r2SCAN meta-GGA gives AgKNO4Rb [Pca21, orthorhombic] a calculated bandgap energy of 1.1 eV. r²SCAN+rVV10 gives AlBaCuMgSe4 [I-4, tetragonal] a calculated bandgap energy of 1.2 eV.